crystal, space group, case, method, remark, result
amorphous SiO2 with a surface OH density of 4.1 nm⁻², -, "W atom (in a molecule with no bond to the surface; bonded to 6 Cl) of intact adsorbed WCl6, surface concentration Γ = 0.69 nm⁻²", r2SCAN on r2SCAN+rVV10 geometries, "one small patch, and a learned potential made the glass; the surface is metastable, as it has a lower form", ground-state q_Bader(W) 2.48 e
Rh, "Fm-3m, cubic", "cleavage along a (111) plane doped with W at Rh sites, tungsten sheet concentration 4.0/nm², equivalent to 1 in every 4 primitive planar cells, neutral supercell, split at an interlayer distance of 2.19 Å and then relaxed, W on the exposed face", r²SCAN, r2SCAN probably overstates the clean faces' magnetism, partial charge on tungsten from Bader analysis 0.97 e; shortest tungsten-rhodium distance 2.558 Å; height of tungsten relative to the outermost substrate atom -0.12 Å
Mo, Im-3m, "cleavage through a sheet of W on Mo sites in the (100) plane, 2.52 W per nm² or 1 per 4 primitive cells of the plane, neutral cell, cut between atomic planes 1.58 Å apart, with W in the crystal before cleaving", r²SCAN, r2SCAN probably overstates the clean faces' magnetism, partial charge on tungsten from Bader analysis -0.18 e; shortest tungsten-molybdenum distance 2.731 Å; dilation normal to the plane of the sheet 0.01 Å
ScAl, "Pm-3m, cubic", W_Al, r²SCAN, -, partial charge on tungsten from Bader analysis -2.02 e; μ(W) 0 μ_B; V_rel -1.2 Å³; shortest tungsten-scandium distance 2.89 Å; shortest tungsten-aluminum distance 3.28 Å